TM predicts that B2 MnPd (remark: not the ground state; doubtful) has a mean Fermi speed of 5.099 10⁵ m/s.
DFT-r2SCAN gives SrYAgS₃ [Cmcm, no. 63] a lowest zone-center optical phonon frequency (negative if imaginary) of 45.89 1/cm, an average high-frequency dielectric constant of 5.799 and a n_avg (long-wavelength limit, mean over directions) of 2.408.
PBEsol+DMFT predicts that CaTiN₂ [I4̄2d, no. 122] has a maximum dynamically screened moment of a d shell in the paramagnetic state of 0.042 μB and a largest unscreened (instantaneous) d-shell local moment of 1.377 μB.
PBEsol+DMFT gives TiPt2In [P4/mmm] a maximum dynamically screened moment of a d shell in the paramagnetic state of 0.180 μB, a largest unscreened (instantaneous) d-shell local moment of 1.562 μB and an effective mass enhancement of 1.130.
DFT-HSE06 predicts that TaIrGa₅ [P4/mmm, no. 123] (lattice fixed to that of ZrIrGa₅) has a calculated energy band gap of 0.00 eV.
DFT-HSE06 gives RaPbSe₂ [R3̄m, no. 166] (remark: without LO-TO splitting) a highest-frequency Γ mode without LO–TO splitting of 140 1/cm.
DFT-PBEsol gives GaB₂As₂Sb [P3m1, no. 156] a bulk modulus B of 96 GPa.
PET-OMat-S (machine-learned potential) gives CrFeCoSn [F4̄3m, no. 216] a bulk modulus B of 138 GPa.
PET-OMat-S (machine-learned potential) gives InHgBi₂As₂ [Pm, no. 6] an average volume per atom of 28.6 Å^3/atom.
PET-OMAD-S (machine-learned potential) predicts that A15 Mo₃Sn [Pm3̄n, no. 223] has a bulk modulus B of 224 GPa.
DFT-r2SCAN gives ScAgS2 [P-3m1] a calculated energy band gap of 1.27 eV.
DFT-HSE06 predicts that YZn₂Ga [Amm2, no. 38] (remark: doubtful: it includes the strain energy of another functional's geometry) has a ΔE_f of -0.49 eV per atom.